Calculated properties

Y2Cu12Al5 in R-3m
functional: r2SCAN
optical reflectivity R at 450 nm: 45 %
optical reflectivity R at 550 nm: 63 %
optical reflectivity R at 633 nm: 68 %
optical reflectivity R at 650 nm: 69 %